Calculated properties

| Compound | Symmetry | Case | Theory | Remark | Electron effective mass m* [m₀] |
|---|---|---|---|---|---|
| Sr4TaSbN2O6 | Amm2, no. 38 | - | DFT (LDA) | - | 0.51 |
| Sr6S5Se | C2/m, no. 12 | - | v2-sregTM | doubtful | 0.41 |
| GaAl3SbPAs2 | Amm2 | - | AM05 | doubtful | 0.21 |
| ScIn2CrO6 | R3, no. 146 | - | DFT-r2SCAN | - | 0.39 |
| Be6SeS5 | P31m, no. 157 | - | DFT (LDA) | - | 0.52 |
| Bi3SbGa2Te9 | Cm, no. 8 | - | MS1 | doubtful: the gap is so narrow that the bands may be inverted | 0.54 |
| AlGeTe3 | P-31m | sheet, 1 layer | DFT-r2SCAN | - | 0.25 |
| Hf3TiNi4Si4 | P-43m | - | DFT-PBEsol | - | 0.65 |
| Hf2ZrTiS8 | Pm, no. 6 | - | vdW-DF2 | doubtful | 0.77 |
| LiGaSeS | I212121, no. 24 | - | DFT-r2SCAN | - | 0.33 |
| ZrAuAl | F-43m | - | DFT (LDA) | - | 0.31 |
| sodium thioarsenate (Na3AsS4) | Pmn21, no. 31 | - | DFT (LDA) | - | 0.52 |
| Al7P4As3 | R3, no. 146 | - | vdW-DF2 | - | 0.36 |
| Ir4Sb4SeS3 | R3, no. 146 | - | DFT-r2SCAN | doubtful | 0.98 |
| Sr2CaPbSe4 | P2/m, no. 10 | - | DFT-PBEsol | doubtful | 0.42 |
| YBO2Se | Cmc21, no. 36 | - | DFT-r2SCAN | - | 1.30 |
| ScIn2Ga4AlAs8 | Pm | - | DFT-r2SCAN | - | 0.07 |
| Rb2K2OBr2 | I4/mmm, no. 139 | - | DFT-HSE06 | - | 0.40 |
| Bi2O2BrI | P4mm, no. 99 | freestanding sheet, 2 monolayers | r2SCAN+D3(BJ) | - | 0.24 |
| HfZr2S3Se3 | Cm, no. 8 | - | r2SCAN+D3(BJ) | doubtful | 0.58 |
| MgNi3F8 | R-3m, no. 166 | - | r2SCAN+rVV10 | doubtful | 4.93 |
| barium gallate (BaGa2O4) | Fd-3m, no. 227 | - | PBEsol+D3 | - | 0.27 |
| Sr3AsBi | Pmmn, no. 59 | - | r2SCAN+SOC | - | 0.23 |
| Rb2IBrF2 | Cmcm, no. 63 | - | r2SCAN-L | - | 1.01 |
| MgAg2SiSSe3 | Cm, no. 8 | - | SCAN+rVV10 | - | 0.18 |
| Mg3S2Se | Cm | - | HSEsol | - | 0.24 |
| CaZnAs | C2/m, no. 12 | - | DFT-r2SCAN | - | 0.38 |
| InGaSe3 | C2/m, no. 12 | freestanding sheet, 2 monolayers | HSE03 | - | 0.20 |
| Fr4Na3AgS4 | C2/m | - | TASK | - | 0.41 |
| KScSeTe | R3m, no. 160 | - | HLE17 | - | 1.04 |
| Tl4Cr2F2I3Cl3 | C2 | - | DFT-HSE06 | - | 0.40 |
| AgHg2GaSeS3 | Cm, no. 8 | - | DFT-r2SCAN | - | 0.07 |